First-principles data

Task: estimate the rev-vdW-DF2 result for the reaction HF* → F* + H* on Al-terminated θ-CuAl2(001) precovered with 10.9 F per nm² (supercell area of 1.46 nm²) (remark: not checked against measurements; the surface itself rearranges; the layer rearranges into a lower form than its reference; the layer has a lower arrangement that the search missed; the search may have missed a lower arrangement of the layer; may include a further rebuilding of the surface).
Answer: reaction energy for separately adsorbed reactants and products -1.88 eV

Q: What does rev-vdW-DF2//r2SCAN+rVV10 give for the reaction O-[C3H9Si]* + MoCl5 → O-MoCl4* + [C3H9Si]Cl at a full inhibitor layer of (dimethylamino)trimethylsilane (bound by SiMe3(NMe2) + H* → SiC3H9* + C2H7N; 3.4 per nm²) on a-TiO2 slab with 4.1 surface OH per nm² (surface cell area 1.46 nm²) (remark: not checked against measurements; a surface atom is drawn up, over an unknown barrier; one patch of a glass that a learned potential made; other bonds change too)?
A: The energy change of reaction from isolated reactants to adsorbed products is -0.15 eV and the reaction energy between isolated reactants and isolated products is -0.36 eV.

Task: estimate the optB88-vdW//r2SCAN+rVV10 result for the reaction O-[C4H12NSi]* + HfCp2Cl2 → O-Hf(C5H5)2Cl* + [C4H12NSi]Cl (HfCp2Cl2 = dichlorobis(cyclopentadienyl)hafnium) at a full inhibitor layer of bis(dimethylamino)dimethylsilane (bound by SiMe2(NMe2)2 + H* → SiC4H12N* + C2H7N; 2.1 per nm²) on a-SiO2 slab with 4.1 surface OH per nm² (surface cell area 1.45 nm²) (remark: not checked against measurements; one patch of a glass that a learned potential made; the slab has a lower form).
Answer: energy change of reaction from isolated reactants to adsorbed products 0.79 eV and reaction energy between isolated reactants and isolated products 0.32 eV

Task: estimate the optB88-vdW//rev-vdW-DF2 result for the dissociation step *CH2CH(CH2)O → *CH2CHO + *CH2 on the (110) facet of Mo (remark: not checked against measurements).
Answer: reaction energy for separately adsorbed reactants and products -0.33 eV

Q: What does r2SCAN+rVV10 give for the reaction Si(OH)(OtBu)3 → Si(OtBu)3* + OH* (Si(OH)(OtBu)3 = tris(tert-butoxy)(hydroxy)silane) on bare ruthenium(0001) (surface cell area 1.01 nm²) (remark: not checked against measurements)?
A: The ΔE, separated reactants → adsorbed products, annealed surface is -2.10 eV.

Q: What does ωB97M-V//r2SCAN+rVV10 give for the reaction Si-H* + Si3H8 → Si-SiH3* + SiH3(SiH3) on Si(100)-(2×1):H with one H per dimer atom (surface cell area 1.18 nm²) (remark: not checked against measurements)?
A: The energy change of reaction from isolated reactants to adsorbed products is -0.55 eV, the reaction energy between isolated reactants and isolated products is -0.27 eV and the product desorption energy is 0.28 eV.

Task: estimate the r2SCAN+rVV10 result for the etch step *NbOCl + *Cl → NbOCl2(g) (the Nb is an adatom, and takes Cl from the terrace) on Nb(110) with a terrace Cl coverage of 4.9 nm⁻² (1.23 nm² supercell) (remark: not checked against measurements; the open-shell product is less sure).
Answer: ΔE to the separated products 5.36 eV, desorption energy (E_des) of the gas-phase product 4.94 eV and E_des (from the most stable adsorbed form found) 5.16 eV

Q: What does RPBE//rev-vdW-DF2 give for the reaction CH3* → CH2* + H* on Al-terminated RuAl(100) precovered with 7.4 CH3 per nm² (supercell area of 1.07 nm²) (remark: not checked against measurements; the layer rearranges into a higher form than its reference, and a lower one may exist)?
A: The reaction energy for separately adsorbed reactants and products is 0.60 eV.

Task: estimate the optB88-vdW//rev-vdW-DF2 result for the reaction CF3C(O)CO* → CC(CF3)O* + O* on Rh(211) (remark: not checked against measurements).
Answer: reaction energy for separately adsorbed reactants and products -0.45 eV

Task: estimate the rev-vdW-DF2//r2SCAN+rVV10 result for the reaction N-H* + Ge2H6 → N-GeH2(GeH3)* + H2 on amorphous Si3N4 with 4.3 NH2 and 4.3 NH per nm² (1.16 nm² cell) (remark: not checked against measurements; its edge-sharing tetrahedra may be unusually reactive; one patch of a glass that a learned potential made; the slab has a lower form).
Answer: energy change of reaction from isolated reactants to adsorbed products -0.18 eV, reaction energy between isolated reactants and isolated products -0.07 eV and product desorption energy 0.10 eV

Task: estimate the optB88-vdW//r2SCAN+rVV10 result for the reaction MoCp2H2 → MoH2(C5H5)* + C5H5* (MoCp2H2 = bis(cyclopentadienyl)dihydridomolybdenum) at a full inhibitor layer of bis(dimethylamino)dimethylsilane (bound by SiMe2(NMe2)2 → SiC4H12N* + C2H6N*; 1.1 per nm²), less one molecule per cell, on TiN(100) (clean surface) (surface cell area 1.78 nm²) (remark: not checked against measurements).
Answer: energy change of reaction from isolated reactants to adsorbed products -2.26 eV

Task: estimate the r2SCAN+rVV10//rev-vdW-DF2 result for the reaction SiHBr3* → SiHBr2* + Br* on Si-terminated NbSi2(10-12) (remark: not checked against measurements).
Answer: reaction energy for separately adsorbed reactants and products -1.33 eV

Task: estimate the r2SCAN+rVV10//rev-vdW-DF2 result for Si(CH3)3(OC(CH3)(CHC(CH3)(O)))* → Si(CH3)2(OC(CH3)(CHC(CH3)(O)))* + CH3* on the Ir(111) surface (remark: not checked against measurements).
Answer: reaction energy for separately adsorbed reactants and products -0.83 eV

Task: estimate the optB88-vdW//rev-vdW-DF2 result for the conversion of adsorbed SiH4 and adsorbed chlorine into adsorbed SiH3 and adsorbed HCl on Cu(111) (remark: not checked against measurements).
Answer: reaction energy for separately adsorbed reactants and products 0.63 eV

Q: What does ωB97M-V//r2SCAN+rVV10 give for the etch step *Hf + *OH + HF(g) → *Hf-F + H2O(g) (HF turning OH into H2O) on aminated monoclinic HfO2(001) surface carrying 3.8 μ-NH2 and 3.8 μ-OH groups per nm² (1.06 nm² supercell) (remark: not checked against measurements; other bonds change too; the surface is metastable, as it has a lower form)?
A: The ΔE (separated reactants → separated products) is -0.29 eV, the reaction energy to the adsorbed products, referenced to the separated reactants, excluding desorption is -0.66 eV and the desorption energy (E_des) of the gas-phase product is 0.37 eV.

Q: What does r2SCAN+rVV10 give for the reaction O-H* + HfCp2Cl2 → O-Hf(C5H5)2Cl* + HCl (HfCp2Cl2 = dichlorobis(cyclopentadienyl)hafnium) on a-Al2O3 slab with 7.2 surface OH per nm² (surface cell area 1.11 nm²) (remark: not checked against measurements; one patch of a glass that a learned potential made; the slab has a lower form)?
A: The energy change of reaction from isolated reactants to adsorbed products is -0.90 eV, the reaction energy between isolated reactants and isolated products is -0.60 eV and the product desorption energy is 0.30 eV.